Computed values

[rev-vdW-DF2] amorphous SiO2 with 4.1 OH per nm², band of the Si-O stretch of O bonded to Hf and Si (mixed with the motion of the slab's own bonds; one mode per cell) at the reacting site before the step O-H* + O-HfCl3* → (O)2HfCl2* + HCl (earlier: HfCl4 binds at O-H and loses Cl as HCl), 1.5 nm² cell (remark: not checked against measurements; one small patch, and a learned potential made the glass): infrared intensity I⊥ (per cell, field perpendicular to the surface plane) = 320 km/mol